First-principles data

- K2TaNbO6 (R3m, #160), 1/1 superlattice: r2SCAN (remark: doubtful: two programs disagree under PBEsol) reflectance at 589 nm 16.59 %, index of refraction at 193 nm 1.053, extinction coefficient κ (λ = 193 nm) 1.469; vs experiment: KTa0.5Nb0.5O3 (alloy): refractive index 2.275 (film, at 488 nm)
- YSe2 (Immm): revTPSS (remark: doubtful) reflectance at 589 nm 21.32 %, index of refraction at 589 nm 2.554, extinction coefficient κ (λ = 589 nm) 0.593
- TiW (Pm-3m): TM reflectance at 589 nm 43.75 %, index of refraction at 589 nm 2.801, extinction coefficient κ (λ = 589 nm) 2.339, index of refraction at 193 nm 0.941, extinction coefficient κ (λ = 193 nm) 2.688
- Hg3ZnSeSTe2 (P3m1, #156), 1/1 superlattice: PBEsol reflectance at 589 nm 32.78 %, index of refraction at 589 nm 3.476, extinction coefficient κ (λ = 589 nm) 0.806, index of refraction at 193 nm 1.628, extinction coefficient κ (λ = 193 nm) 2.017
- MnPtS4 (C2/m, #12): rev-vdW-DF2 reflectance at 589 nm 47.84 %, index of refraction at 589 nm 3.893, extinction coefficient κ (λ = 589 nm) 2.431, index of refraction at 193 nm 1.573, extinction coefficient κ (λ = 193 nm) 1.330
- BaSrCd2Bi2H2 (P21/m), 2 + 2 superlattice: PBEsol reflectance at 589 nm 47.03 %, index of refraction at 589 nm 4.610, index of refraction at 193 nm 0.831, extinction coefficient κ (λ = 193 nm) 1.655
- NiPdSi (P4/nmm, #129): mBEEF reflectance at 589 nm 54.91 %, index of refraction at 589 nm 2.767, extinction coefficient κ (λ = 589 nm) 3.218, index of refraction at 193 nm 1.678, extinction coefficient κ (λ = 193 nm) 1.972
- BaAu2Al2 (P4/nmm, #129): PBEsol reflectance at 589 nm 66.03 %, extinction coefficient κ (λ = 589 nm) 3.735, index of refraction at 193 nm 0.998, extinction coefficient κ (λ = 193 nm) 1.726
- TaMnNi2 (I4/mmm, #139): PBEsol reflectance at 589 nm 58.79 %, index of refraction at 589 nm 4.088, extinction coefficient κ (λ = 589 nm) 3.714, index of refraction at 193 nm 1.028
- ZrTiTe2 (P-6m2), 4 + 4 superlattice: PBEsol reflectance at 589 nm 45.57 %, index of refraction at 589 nm 3.569, extinction coefficient κ (λ = 589 nm) 2.313, index of refraction at 193 nm 1.790, extinction coefficient κ (λ = 193 nm) 2.376
- HfNbMn2 (P4/mmm, #123): r2SCAN reflectance at 589 nm 55.74 %, index of refraction at 193 nm 1.213
- ZrTa2N (P4/nmm, #129): r2SCAN reflectance at 589 nm 53.54 %, index of refraction at 589 nm 2.369, index of refraction at 193 nm 2.080, extinction coefficient κ (λ = 193 nm) 2.511
- NbMoRu2Co2 (P-3m1, #164), 2/2 superlattice: PBEsol reflectance at 589 nm 66.97 %, index of refraction at 589 nm 5.005, extinction coefficient κ (λ = 589 nm) 4.955, index of refraction at 193 nm 0.965, extinction coefficient κ (λ = 193 nm) 2.851
- C15 NbCr2 (Fd-3m, #227): r2SCAN reflectance at 589 nm 64.61 %, index of refraction at 589 nm 4.957, index of refraction at 193 nm 0.960, extinction coefficient κ (λ = 193 nm) 2.800
- FeSi2 (P4/mmm): PBEsol reflectance at 589 nm 45.77 %, index of refraction at 589 nm 3.863, extinction coefficient κ (λ = 589 nm) 2.201, index of refraction at 193 nm 2.154, extinction coefficient κ (λ = 193 nm) 3.254; vs experiment: FeSi2 (Cmce): refractive index 3.991
- Sr2InSi (Amm2): revTPSS reflectance at 589 nm 46.15 %, index of refraction at 589 nm 3.001, extinction coefficient κ (λ = 589 nm) 2.507, index of refraction at 193 nm 1.049, extinction coefficient κ (λ = 193 nm) 1.644
- ScGaInAlN4 (Pm, #6), 1/1 superlattice: GAM reflectance at 589 nm 21.40 %, index of refraction at 589 nm 2.714, extinction coefficient κ (λ = 589 nm) 0.127, index of refraction at 193 nm 1.980, extinction coefficient κ (λ = 193 nm) 1.726
- MnPtSe2S2 (Cm, #8), 1/1 superlattice: LDA (remark: doubtful: it relaxed to a cell whose proportions differ from the given one's by over 8%) reflectance at 589 nm 52.02 %, index of refraction at 589 nm 3.586, extinction coefficient κ (λ = 589 nm) 2.977, index of refraction at 193 nm 1.436, extinction coefficient κ (λ = 193 nm) 1.507
- c-boron monoarsenide: HSE06+BSE reflectance at 589 nm 29.05 %, index of refraction at 589 nm 3.338; vs experiment: refractive index 3.29 (zincblende, 298 K)
- HfZrRh2Pd2Ag2 (Pmmm, #47), 1/1 superlattice: WC reflectance at 589 nm 61.87 %, index of refraction at 589 nm 5.698, extinction coefficient κ (λ = 589 nm) 3.861, index of refraction at 193 nm 1.221, extinction coefficient κ (λ = 193 nm) 2.021
- BaPdRuSiGe (C222, #21), 1/1 superlattice: r2SCAN reflectance at 589 nm 44.67 %, index of refraction at 589 nm 2.763, extinction coefficient κ (λ = 589 nm) 2.412, index of refraction at 193 nm 1.735, extinction coefficient κ (λ = 193 nm) 1.531
- BaSrMg2Si2 (P4mm, #99): PBEsol reflectance at 589 nm 54.87 %, index of refraction at 589 nm 4.370, extinction coefficient κ (λ = 589 nm) 3.146, index of refraction at 193 nm 0.662, extinction coefficient κ (λ = 193 nm) 1.781
- ordered Mg0.5Cd0.5Te (Pmmn, #59), 2/2 superlattice: r2SCAN reflectance at 589 nm 36.89 %, index of refraction at 589 nm 4.040, extinction coefficient κ (λ = 589 nm) 0.450, index of refraction at 193 nm 1.678, extinction coefficient κ (λ = 193 nm) 2.353
- LiSeAsS (Pm): HSE06 (remark: doubtful) reflectance at 589 nm 56.32 %, extinction coefficient κ (λ = 589 nm) 3.223